Q: What does HSE06-D3(BJ)//r2SCAN+rVV10 give for the etch step (*O)3Si(OCH3) + H2O(g) → (*O)2Si(OCH3)(OH) + *OH (H2O breaking the Si-O back bond) on OH-terminated SiO$_{2}$(101) (α-cristobalite, single silanols, 4.9 OH nm⁻²) (periodic slab with a lateral area of 1.63 nm²) (remark: r2SCAN+rVV10 missed its lab check on barriers)?
A: The energy barrier from the adsorbed reactants to the transition state is 1.89 eV, the energy of the transition state with respect to the infinitely separated reactants is 1.19 eV and the reverse barrier height is 0.54 eV.

Q: What does DFT (r2SCAN) give for a C$_{i}$-C$_{Si}$ pair in 4H-carborundum (4H polytype, charge -1, Cs symmetry, atom: the other of the defect's two C, with 3 C as neighbours)?
A: The maximum eigenvalue of the atom's 3×3 on-site Hessian block (all other atoms frozen) is 49.3 eV/Å², the on-site IFC (intermediate axis, other atoms fixed) is 34.1 eV/Å² and the minimum principal value of the onsite force-constant tensor Φ$_{ii}$ (all other atoms clamped) is 7.89 eV/Å².

Q: What does PBEsol on rescaled r2SCAN geometries give for a suspended (110)-oriented film, 0.63 nm in thickness, of ruthenium monoaluminide (Pm-3m, No. 221) (3-atomic-layer slab, ordered F adsorption on the top side at a coverage of 7.9 × 10¹⁴ atoms/cm², conduction along [1-10] at 300 K) (remark: not checked against measurements)?
A: The G$_{ball}$/W is 5.48 G₀/nm, the G$_{ballistic}$/A is 0.673 ×10¹⁵ S/m², the per-area ballistic conductance ratio (G/A)/(G/A)_bulk is 0.491, the relative conductivity σ/σ$_{bulk}$ (constant-τ approximation, same τ for both) is 0.257 and the ballistic conductance normalized to the clean-film value in the same crystallographic direction is 0.738.

Q: What does a collision-limit estimate on ωB97M(2)//PBE0-D3(BJ) give for the gas-phase reaction AsMe2(NiPr2) → AsMe2 + NiPr2 (remark: not checked against measurements)?
A: The log10 of an upper bound on the high-pressure rate constant in s⁻¹ at 200 °C is -6.3, the log10 of an upper bound on the high-pressure rate constant in s⁻¹ at 300 °C is -1.7 and the log10 of an upper bound on the high-pressure rate constant in s⁻¹ at 400 °C is 1.5.

Task: estimate the harmonic transition-state theory on RPBE//rev-vdW-DF2 result for the step Si$_{3}$H$_{8}$* + Br* → SiH$_{3}$SiH$_{2}$SiH$_{2}$* + HBr* on Mo$_{3}$Si(110) with Si termination (remark: an adsorbate has partly split).
Answer: 300 °C reverse rate constant per site at unit coverages, log10(k/s⁻¹) 8.9

Task: estimate the DFT (LDA) result for the tetragonal (P42/nmc) phase of Hf$_{0.5}$Zr$_{0.5}$O$_{2}$ doped with Y on 6.25% of cation sites, with 1.56% of the O sites vacant for charge compensation (in-plane lattice fixed to the polar phase's (111) plane at +2% biaxial strain, most stable orientation of this phase, one Hf$_{15}$Zr$_{15}$Y$_{2}$O$_{63}$ special quasirandom structure) (remark: not checked against measurements; the tetragonal cell is distorted, and is tetragonal only on average).
Answer: shortest lattice parameter of the pseudocubic cell 5.074 angstrom, intermediate pseudocubic lattice constant 5.081 angstrom and largest of the three pseudocubic cell lengths 5.147 angstrom

Task: estimate the CCSD(T)//ωB97X-D3(BJ) result for the gas-phase dissociation GaH(OiPr) → GaH + OiPr (remark: not checked against measurements).
Answer: D_0 2.44 eV

Q: What does transition-state theory with Eckart tunneling on r2SCAN-D4//ωB97X-D3(BJ) give for the gas-phase abstraction pathway from Al(CH$_{3}$)$_{3}$ + OH to Al(CH$_{2}$)(CH$_{3}$)$_{2}$ + H$_{2}$O (remark: in ωB97M-V at 300 °C it's limited by collisions, so only an upper bound; overstated, as the saddle lies below the reactants; the pair may be trapped as a complex)?
A: The log10 k$_{HPL}$ at 100 °C (k in cm³/molecule/s) is -9.2, the log10 k$_{HPL}$ at 200 °C (k in cm³/molecule/s) is -9.2, the log10 k$_{HPL}$ at 300 °C (k in cm³/molecule/s) is -9.1 and the log10 k$_{HPL}$ at 400 °C (k in cm³/molecule/s) is -9.1.

Task: estimate the hybrid DFT (HSE06) result for O-site vacancy in amorphous quaternary In–Ga–Zn–O, In:Ga:Zn = 1:3:2 (Fermi level at the conduction band edge, relative to ½O$_{2}$) (remark: a learned potential made the glass; not checked against measurements).
Answer: sample-to-sample σ of the lowest-site formation energy plus long-range migration barrier, q = +2 0.18 eV

Task: estimate the r2SCAN+rVV10//rev-vdW-DF2 result for the dissociation of adsorbed Al(CH$_{3}$)F$_{2}$ into adsorbed AlF$_{2}$ and CH$_{3}$ on the Al-terminated Al$_{3}$Ti(110) surface (remark: the same calculation in rev-vdW-DF2 missed its lab check; the top lies below the separated reactants or products).
Answer: activation energy from the adsorbed reactant 0.53 eV and energy of the activated complex relative to the reactant in the gas phase -1.57 eV

Task: estimate the CCSD(T)//PBE0-D3(BJ) result for the gas-phase reaction LaBr3 → LaBr2 + Br (remark: not checked against measurements).
Answer: bond strength as the dissociation enthalpy at T = 298 K 449.2 kJ mol⁻¹

Task: estimate the optB88-vdW//rev-vdW-DF2 result for the reaction SiH2Cl* → SiHCl* + H* on Sc/Si-terminated ScSi(010) (axes c < a < b) (remark: not checked against measurements).
Answer: ΔE$_{rxn}$ (species adsorbed separately) 0.18 eV

Q: What does RPBE on rescaled r2SCAN geometries give for the Mo-C pair (Mo on Cu's site and interstitial C) in Cu (Fm-3m) (108-site supercell) (remark: not checked against measurements; only an order of magnitude, with no vibrational entropy)?
A: The log10 of the equilibrium association constant K = [XY]/([X][Y]) in dilute solution at 100 °C (pair and free-solute concentrations per host atom) is 18.9 and the log10 of the equilibrium association constant K = [XY]/([X][Y]) in dilute solution at 400 °C (pair and free-solute concentrations per host atom) is 10.8.

Q: What does r2SCAN+rVV10 give for zinc- and zirconium-codoped wurtzite AlN, with 16.7% and 16.7% of cation sites occupied, respectively (zero stress, single Al$_{32}$Zn$_{8}$Zr$_{8}$N$_{48}$ SQS, homogeneous polarization switching via the nonpolar h-BN-like phase)?
A: The mean anion travel with respect to the cation sublattice is 1.138 angstrom and the effective charge of an anion over its travel is -2.97 e.

Task: estimate the RPBE on rescaled r2SCAN geometries result for a suspended (112)-oriented film, 1.13 nm in thickness, of niobium monoarsenide (I4$_{1}$md, No. 109) (10 atomic planes, top and bottom surfaces differ, upper one terminated by Nb) (remark: functionals differ widely on its moments).
Answer: density of states at the Fermi level 0.738 states/(eV atom)

Q: What does PBE0-D3(BJ) give for the gas-phase reaction Mo(nPr)F5 → MoF5 + nPr?
A: The bond strength as the dissociation enthalpy at T = 298 K is 104.0 kJ mol⁻¹ and the reaction entropy at a temperature of 298 K and a pressure of 1 bar is 206 J/(mol K).

Task: estimate the rev-vdW-DF2 result for CH2NH adsorbed on Si-terminated CoSi2(111).
Answer: ΔZPVE on adsorption 0.09 eV, net Bader charge of the adsorbate -1.16 e, ΔΦ$_{ads}$ at an area of 1.12 nm² per adsorbate -0.56 eV and ω$_{max}$ of the adsorbate (harmonic) 3349 cm-1

Task: estimate the LAK on r2SCAN geometries result for an O atom (bonded to 1 Ga and 2 Zn; 3.27 Å from the defect) at interstitial H (charge -1; as a hydroxyl; nearest metals Zn at 2.4 Å, Ga at 2.4 Å, Ga at 2.5 Å, Ga at 2.6 Å and In at 2.7 Å) in InGaZnO$_{4}$ (amorphous, low density, 5.53 g/cm³) (remark: such values missed their lab check; a learned potential made the glass; metals trap two of the electrons, and in HSE06 such forms are almost never as stable as charge +1; includes a lasting rearrangement of the glass).
Answer: NQCC C_Q for ¹⁷O 3.83 MHz

Q: What does rev-vdW-DF2 give for Ir–Cl bond breaking in IrCl* to yield Ir* and Cl* on Si-terminated IrSi(011) (crystal axes b < a < c) (remark: this method puts whole depositions too far uphill)?
A: The ΔE$_{rxn}$ (species adsorbed separately) is 0.05 eV.

Task: estimate the scalar-relativistic r2SCAN result for an isolated pair of neutral Ba and Ir atoms (lowest electronic state found).
Answer: ε$_{HOMO}$(R = 0.4 Å) -3.88 eV, ε$_{HOMO}$(R = 0.45 Å) -3.94 eV, ε$_{HOMO}$(R = 0.5 Å) -3.36 eV, ε$_{HOMO}$(R = 0.6 Å) -3.66 eV, ε$_{HOMO}$(R = 0.7 Å) -3.62 eV and ε$_{HOMO}$(R = 0.8 Å) -2.09 eV

Q: What does rev-vdW-DF2//r2SCAN+rVV10 give for atomic F adsorbed on fluorinated hexagonal La2O3(0001), with 15.0 F per nm² (coverage of 0.83 × 10¹⁴ cm⁻²) (remark: not checked against measurements; one of several forms of this termination; the surface is metastable, as it has a lower form; a bond of the surface opens)?
A: The energy of adsorption, negative when adsorption is favorable is -3.21 eV and the adsorption energy relative to ½ F$_{2}$ is -2.03 eV.

Task: estimate the rev-vdW-DF2 result for adsorbed H atom on I-precovered Ir(111), I precoverage 3.9 × 10¹⁴ cm⁻² (simulation cell of 1.03 nm² in the surface plane).
Answer: net Bader charge of the adsorbate -0.08 e, change in surface work function after adsorption 0.07 eV and ω$_{max}$ of the adsorbate (harmonic) 2104 cm-1

Q: What does r2SCAN-D4//ωB97X-D3(BJ) give for the pre-reaction complex in the gas-phase reaction of Al(CH$_{3}$)$_{3}$ with cyclo[OSiH$_{2}$OSiH$_{2}$OSiH$_{2}$OSiH$_{2}$] to give Al(OSiH$_{2}$OSiH$_{2}$OSiH$_{2}$OSiH$_{2}$CH$_{3}$)(CH$_{3}$)$_{2}$ (singlet; second reactant: a molecular model of a siloxane ring of four Si; surface modeled: silica) (remark: not checked against measurements)?
A: The relative enthalpy ΔH at 298 K (isolated reactants taken as zero) is -56.2 kJ mol⁻¹.

Q: What does DFT (r2SCAN) give for Sn$_{Hf}$ in monoclinic hafnium(IV) oxide (P2$_{1}$/c, No. 14) (net magnetization 0 μB (q = 0), 1 μB (q = -1)) (remark: one charge is never the lowest (negative U); from an extrapolated curve; such values missed their lab check)?
A: The lattice relaxation energy in charge state -1, starting from the relaxed structure of charge state 0 is 0.90 eV and the electron–phonon coupling strength (Huang–Rhys factor) in charge state -1, from the geometry of charge state 0 is 19.

Q: What does HSE06 ΔSCF on r2SCAN geometries give for an O atom (of a hydroxyl; neighbours Ga at 1.95 Å (which has 4 O), Zn at 1.96 Å (4 O), In at 2.43 Å (5 O); H at 1.082 Å; 1.08 Å from the defect) at interstitial H (charge -1; as a hydroxyl; nearest metals Zn at 2.4 Å, Ga at 2.5 Å, In at 2.6 Å, In at 2.7 Å and In at 2.8 Å) in amorphous In-Ga-Zn-O (In:Ga:Zn = 5:1:3) (remark: a learned potential made the glass; metals trap two of the electrons, and in HSE06 such forms are almost never as stable as charge +1; without the cell's charged background, about 0.2 eV higher per unit of positive charge)?
A: The ΔBE(O 1s) relative to the O mean in the defect-free film is 1.21 eV.

Q: What does CCSD(T)//ωB97X-D3(BJ) give for the electron-induced fragmentation of a free W(C$_{6}$H$_{6}$) molecule into a singly charged tungsten cation, neutral C$_{6}$H$_{6}$ and 2 outgoing electrons (remark: not checked against measurements; some of this molecule's thresholds have a large triples correction; a ground state's spin is unsure)?
A: The 0 K thermochemical threshold energy is 9.78 eV.

Task: estimate the r2SCAN+rVV10 result for the reaction O-H* + HfCpCl3 → O-Hf(C5H5)Cl2* + HCl (HfCpCl3 = trichloro(cyclopentadienyl)hafnium) on TiN(111) covered by a complete O layer continuing the N sublattice, with H on one third of the O atoms (lateral cell area: 0.93 nm²) (remark: other bonds change too).
Answer: r(Hf–O) for the bond formed, product structure 2.22 angstrom

Task: estimate the PBE0-D3(BJ)/SMD//B3LYP-D4 with 12 explicit outer waters result for the aqueous equilibrium [Pb(OH)(H2O)4]⁺ ⇌ [Pb(OH)2(H2O)2] + H2O + H⁺ (remark: the same calculation in ωB97M-V/SMD missed its lab check; the method's mean absolute error on like measurements is 2.2 log units).
Answer: acid dissociation exponent at 25 °C 8.0

Q: What does r2SCAN+rVV10 give for ZrCp(NMe2)3 adsorbed on a free monolayer of h-BN (associative (non-dissociative) adsorption at 0.74 nm⁻²)?
A: The shortest nonbonded H···B distance between adsorbate H and surface B is 2.70 angstrom, the largest Δd(Zr-C) on adsorption is -0.052 angstrom and the largest Δd(Zr-N) on adsorption is 0.023 angstrom.

Task: estimate the scalar-relativistic MP2 result for the sulfur–strontium neutral-atom pair in isolation (lowest-energy electronic solution found, classical scattering integral over the repulsive part of the pair potential, energy as E$_{CM}$) (remark: not checked against measurements).
Answer: cross section for momentum transfer at an energy of 100 eV 4.11 Å², cross section for momentum transfer at an energy of 300 eV 2.41 Å², cross section for momentum transfer at an energy of 1000 eV 1.14 Å² and cross section for momentum transfer at an energy of 3000 eV 0.543 Å²

Q: What does r2SCAN+rVV10 give for the reaction Ru(tmm)(CO)3 → C7H5O3Ru* + H* (by C-H scission; Ru(tmm)(CO)3 = tricarbonyl(trimethylenemethane)ruthenium) at a full inhibitor layer of benzaldehyde (bound by benzaldehyde → C7H5O* + ½ H2; 2.5 per nm²) on clean Ru(0001) surface (lateral cell area: 1.57 nm²) (remark: not checked against measurements; the inhibitors move aside, over an unknown barrier)?
A: The energy of the transition state with respect to the separated reactants is 1.35 eV, the E$_{a}$ from the adsorbed state is 2.11 eV, the transition-state energy difference between the inhibited and uninhibited surfaces (inhibited − uninhibited, each at its best site) is 4.99 eV and the energy change of reaction from isolated reactants to adsorbed products is 0.66 eV.

Q: What does DFT (r2SCAN) give for interstitial Cr in ceria (CeO2) (Fm-3m)?
A: The shortest Cr–O bond length, q = +6 is 1.66 angstrom, the shortest Cr–O bond length, q = +5 is 1.73 angstrom, the shortest Cr–O bond length, q = +4 is 1.83 angstrom, the shortest Cr–O bond length, q = +3 is 1.98 angstrom and the shortest Cr–O bond length, q = +2 is 2.17 angstrom.